electron-attachment-induced CO loss from gas-phase Ir(SiH3)(CO)3 giving Ir(SiH3)(CO)2⁻ by CCSD(T)//ωB97X-D3(BJ) (remark: not checked against measurements) -> 0 K thermochemical threshold energy -0.21 eV
quartz (SiO2) in No. 154, substitutional Be on the Si site (BeSi), net spin 0 μB at charge 0 and 1 μB at charge -1 by DD-r²SCAN (remark: the spin is unsure) -> transition level ε(0/-1) measured from the VBM 3.75 eV, transition level ε(0/-1) measured down from the CBM 6.84 eV